Calculated properties

RuAl(110) with 1.0 F per nm² on its terrace, etch step *AlF + *F → AlF2(g) (the Al is an adatom, and takes F from the terrace), 1.00 nm² cell by transition-state theory on r2SCAN+rVV10 (remark: not checked against measurements; r2SCAN+rVV10's magnetism here may be an artefact; the products lie above the transition state) → log10 of the rate constant of crossing the barrier in s⁻¹ (25 °C) 11.5, log10 of the rate constant of crossing the barrier in s⁻¹ (250 °C) 12.1
WO3 in P21/c, interstitial F by r2SCAN with HSE06 band edges (remark: a lower state may be missing; the host's gap is unsure; the carriers probably lie mostly on the host's atoms) → transition level above valence band (+1/-1) 1.73 eV, transition level below conduction band (+1/-1) 1.38 eV
clean C54-TiSi$_2$(001), surface Si atom (bonded to 3 Si and 4 Ti, and to Al of the adsorbate; 0.6 Å below the adsorbate-free surface's top heavy atom) beside intact adsorbed AlMe2(OiPr), 0.64 nm⁻² coverage by RPBE ΔSCF on r2SCAN+rVV10 geometries (remark: its lab check passed, but had no case like this; the thin slab distorts; the surface is metastable, as it has a lower form; a bond of the surface opens) → core-level Si 2p3/2 binding energy (from the Fermi level, calibrated to one measured line) 99.05 eV, core-level Si 2p3/2 binding-energy shift (relative to the substrate's own line) -0.03 eV
low-k organosilicate glass (SiCOH) with a 2:3 CH3:Si ratio (Si$_{27}$C$_{18}$O$_{45}$H$_{54}$ supercell), reaction Si-CH3 + HCl → Si-Cl + CH4 of one molecule with one Si-CH3 bond, activated complex formed at one 1.84 Å bond taken as typical, where the attacked silicon bonds to 3 O and 1 C and the departing carbon to 3 H and 1 Si, making angles of 107°, 112° and 113° with the bond by r2SCAN+rVV10 (remark: the glass is a bond-switching model) → Bader charge of the attacked Si 3.16 e, Bader charge of the leaving C -0.39 e, Bader charge of the molecule's Cl -0.72 e, Bader charge of the transferred H 0.04 e
gas-phase reaction [Sn(NEtMe)2]2 → 2 Sn(NEtMe)2 by a collision-limit estimate on ωB97M-V//PBE0-D3(BJ) (remark: not checked against measurements) → log10 of an upper bound on the high-pressure rate constant in s⁻¹ (200 °C) 5.3, log10 of an upper bound on the high-pressure rate constant in s⁻¹ (300 °C) 7.8, log10 of an upper bound on the high-pressure rate constant in s⁻¹ (400 °C) 9.6
pristine Ru(0001), dichlorobis(cyclopentadienyl)hafnium adsorbed on a full inhibitor layer of butanethiol (bound by BuSH → C4H9S* + ½ H2; 5.7 per nm²), 1.57 nm² surface unit cell by rev-vdW-DF2//r2SCAN+rVV10 (remark: not checked against measurements) → molecular adsorption energy (negative if bound) -0.50 eV
Al substituting for Co at the coincidence interface of Si-terminated CoSi2(111) with Ta-terminated WC-type TaN(0001), area per solute 0.86 nm², supercell with 7:12 surface cells, rotation angle 10.9°, in-plane strains in TaN of -2.2% and -2.2% by r2SCAN (remark: this method missed its lab check; an idealized interface, with no sites tried inside the TaN; the conductor would break within itself first) → Rice-Wang change in the work of separation per solute atom (negative if embrittling) (solute on the CoSi2 fracture surface) -0.74 eV, change in the work of separation per area (solute on the CoSi2 fracture surface) -0.14 J/m²
O vacancy with 2 N in place of 2 O beside it near the interface of amorphous HfO$_2$ on amorphous In$_3$GaZn$_2$O$_8$, z = 0.1 Å into amorphous HfO$_2$, with z = 0 at interface 1 by HISS (remark: one site in one model; the glass itself may hold the carrier; the defect moves or rebonds away from this site; includes a wider rearrangement of the stack; the same calculation in HSE06 missed its lab check) → transition level above valence band of amorphous In3GaZn2O8 (+3/0) 2.26 eV
monoclinic (P21/c) ZrO2 with K on 6.25% of the cation sites and compensating vacancies on 4.69% of the O sites, stress-free, one quasi-random Zr30K2O61 cell by r2SCAN+rVV10 → density 5.564 g/cm³, effective polar phonon frequency 341 cm-1
pristine Mo(110), one impact of a neutral 25 eV H atom, arriving at 90° to the surface plane, directed at a point 0.1 Å from the highest molybdenum atom, line of approach 0.10 Å from top Mo and 1.47 Å from Mo 2.1 Å down from the top, target at 0 K by r2SCAN molecular dynamics (remark: one trajectory, not a mean; leaves out the loss to the electrons, which may be larger) → greatest depth of the H (below the host's highest atom, negative above it) -0.77 Å, closest approach of the projectile to any Mo atom 0.79 Å, greatest recoil energy of any of the slab's Mo atoms 1.02 eV
amorphous In-Ga-Zn oxide (In:Ga:Zn = 5:1:6), In atom (bonded to 6 O; 3.84 Å from the defect) at an O vacancy (charge 0; the missing O was bonded to 1 In, 1 Ga and 1 Zn; nearest metals Zn at 1.5 Å, Ga at 1.7 Å, In at 2.7 Å, Zn at 3.2 Å and Zn at 3.4 Å) by LAK on r2SCAN geometries (remark: such values missed their lab check, which had only other elements; a learned potential made the glass; it may ionize in a larger cell) → quadrupole coupling C_Q of ¹¹⁵In 107 MHz
tetragonal CuTlSe$_2$ in I$\bar{4}$2d, No. 122, geometry optimized at the r²SCAN level by r2SCAN (remark: its Fermi surface is small, so slight doping could change this greatly; it has a gap, or nearly one, in some functional, so may be no metal) → product ρλ of resistivity and mean free path (constant mean free path, along a) 1570 ×10⁻¹⁶ Ω m², product ρλ of resistivity and mean free path (constant mean free path, along c) 2080 ×10⁻¹⁶ Ω m², product ρλ of resistivity and mean free path (constant mean free path, from the conductivity's mean over directions) 1710 ×10⁻¹⁶ Ω m²
ZnMe2 adsorbed on Si(100)-(2×1), with one H on each dimer atom, coverage 0.85 × 10¹⁴ cm⁻², molecular state by r2SCAN+rVV10 (remark: at best metastable, as a reacted form is lower in r2SCAN+rVV10) → shortest nonbonded distance from adsorbate Zn to surface H 2.44 Å
B-tantalum pentoxide, zirconium substitutional on tantalum (ZrTa) by r2SCAN with HSE06 band edges (remark: this method missed its lab check) → highest stable charge 1 e, lowest stable charge -1 e
a single Cu adatom on Cu(110) under 3% of biaxial tension by r2SCAN+rVV10 (remark: this method missed its lab check on metal adatoms) → adsorption energy from the free atom (negative if bound) -3.773 eV
beta-silicon nitride, nitrogen self-interstitial (N$_{i}$), charge -2, spin 1/2, about C1 symmetry, nucleus: Si with 5 N at 1.76 to 1.86 Å, 1.76 Å from the atom with the most spin by HSE06 (remark: this charge is never the stable one; the isotropic part lacks core polarization) → principal ²⁹Si hyperfine value (smallest in size) 27.2 MHz, principal ²⁹Si hyperfine value (middle in size) 28.7 MHz, principal ²⁹Si hyperfine value (largest in size) 29.9 MHz